ZnGeN₂ (zinc germanium dinitride) (space group No. 156)
functional: RPBE
remark: doubtful: it includes the strain energy of another functional's geometry
E_form: 0.13 eV/atom

GeSe (germanium monoselenide), ultrathin sheet, fixed GeS cell
functional: DFT (PBE)
ionization potential: 4.19 eV

FeCo₂Pt (space group No. 47)
functional: DFT (PBE)
net magnetization: 1.57 μB/atom

Ba₂SnGeF₁₂ (space group No. 12)
functional: PET-MAD-S 1.6 (machine-learned potential)
mean atomic volume: 14.5 A^3/atom